First-principles data

With DFT (r2SCAN), we obtain for a neutral gold vacancy defect (VAu) (site 7 of 7) in SrPtAu11 (#2) (26-atom supercell, referenced to the pure elements) a ΔEf of 0.38 eV. With DFT-PBEsol, we obtain for Mg4CdBeS3Te3 (#8) an E_form of -0.89 eV/atom. Calculations on the (110) facet of ScZrRuIr (#216) (film 6.8 angstroms in thickness) with hybrid DFT (HSE06) yield a computed VBM–CBM gap of 0.00 eV. With HSE12, we obtain for the (110) facet of BeCd2O3 (#36) (film 15.0 angstroms in thickness) a computed VBM–CBM gap of 2.17 eV.